With hybrid DFT (HSE06), we obtain for W13Mo3S31 in #160 a computed bandgap of 0.96 eV. Calculations on La2CuRhO6 in P21/c with DFT (r2SCAN) yield a compression modulus of 166 GPa. Calculations on SrSc8Hf9N18 in #162 with DFT (r2SCAN) yield a volume of 11.8 Å³ per atom. With DFT (r2SCAN), we obtain for Al4AsP3 in #31 a net magnetization of 0.00 μ_B/atom. With DFT (r2SCAN), we obtain for the (001) surface of Ba3Sr4Ge13 in P21/m an electron work function of 1.63 eV. Calculations on NiPtP4 in Pna21 with the study of doping limits (r2SCAN, against HSE06's band edges) yield a VBM-referenced Fermi energy at the hole-doping limit of -0.62 eV and an n-type doping limit below the conduction band minimum of -0.96 eV. With DFT (r2SCAN), we obtain for a (10-2)-oriented surface of Ca4Ti3O10 in #14 a surface energy σ of 1.05 J/m2. With DFT (r2SCAN), we obtain for ZnIn6Al2SnN10 in #1 an energy relative to competing phases of 24 meV per atom and a cohesion energy of 4.09 eV/atom. Calculations on a (111)-oriented surface of KTlIn2Ta3WO12 in #2 with DFT (r2SCAN) yield a surface energy σ of 0.76 J/m2. Calculations on Bi2S3 in P63mc with r2SCAN+rVV10 yield a net magnetization of 0.00 μ_B/atom. With r2SCAN+rVV10, we obtain for InSbS4 in P2/m a theoretical density of 4.39 g/cm^3, an energy relative to competing phases of 68 meV per atom and a cohesion energy of 3.33 eV/atom. With r2SCAN+rVV10, we obtain for Ba7Ga6C36 in #189 a volume of 15.1 Å³ per atom. With r2SCAN+D4, we obtain for Li3Cu(C5H4O3N2)(C6H4O3N)2(C7H4O3)·4H2O in P1 (remark: the magnetic order is undecided) a net magnetization of 0.00 μ_B/atom. Calculations on CsAg in #225 with r2SCAN+rVV10 yield a compression modulus of 7 GPa. With a learned potential, on slabs that it relaxed and DFT didn't, we obtain for W5CuC4 in #187 a Wulff-averaged surface energy from slabs optimized by a machine learning interatomic potential without DFT relaxation of 3.11 J/m2, a surface area share of the dominant form in the equilibrium morphology (slabs relaxed by ML potential, not DFT) of 40 %, a flatness of the Wulff construction from slabs optimized with a machine-learned interatomic potential and not with DFT of 1.5, an elongation of the Wulff polyhedron based on surface slabs relaxed by a machine-learned force field instead of DFT of 1 and a Wulff shape sphericity (MLIP-relaxed slabs, no DFT relaxation) of 0.88. With DFT (LDA), we obtain for the (10-10) surface of Au5Bi2Sb4 in P-3m1 an electron work function of 4.60 eV.